According to DD-r2SCANH, C₁₄H₁₀N₄O₄ (space group P1̄, No. 2) (at 2 GPa) has a theoretical bandgap of 6.0 eV.
According to PBEsol+DMFT, Hf₅RhCo₄ (space group P4/mmm, No. 123) has a long-time d-shell moment in the paramagnet (maximum over sites) of 0.454 Bohr magnetons, a highest instantaneous on-site magnetic moment of the d electrons of 1.480 Bohr magnetons and a quasiparticle mass renormalisation of 1.530.
At the PBEsol+DMFT level, Zr₃CrAl₂C₂ (space group P3̄m1, No. 164) (in the unit cell of Zr₃NbAl₂C₂) shows a long-time d-shell moment in the paramagnet (maximum over sites) of 0.619 Bohr magnetons, a highest instantaneous on-site magnetic moment of the d electrons of 2.083 Bohr magnetons and a quasiparticle mass renormalisation of 1.295.
According to HSE06, Cr3Si-type Mo₃Al (remark: doubtful: the average over energy may be far from the value at the Fermi level itself, and can even change the other way) has a DOS within ~0.2 eV of E_F of 0.359 states/eV per atom.
At the LDA level, LaLuO₃ (space group P3m1, No. 156) shows a theoretical lowest direct band-gap energy E_dir of 4.298 eV. Measurements on LaLuO3 (perovskite, Pnma) find an optical gap of 5.6 eV.
According to PET-OMat-S (machine-learned potential), La₄Al₂O (space group I4/mmm, No. 139) has a mean atomic volume of 29 Å³/atom.
According to PBEsol, La₂Pt₄GaAl₃ (space group P4̄m2, No. 115) has a DOS within ~0.2 eV of E_F of 0.782 states/eV per atom, a second-order elastic constant C11 of 152.1 GPa, a second-order elastic constant C12 of 90.93 GPa, a second-order elastic constant C13 of 125.2 GPa, a second-order elastic constant C33 of 157.2 GPa and a second-order elastic constant C44 of 43.54 GPa.
According to r2SCAN, SrW₂Se₆ (space group C2/m, No. 12) has a mean Se-site bond distance (CN = 2) of 2.534 Å.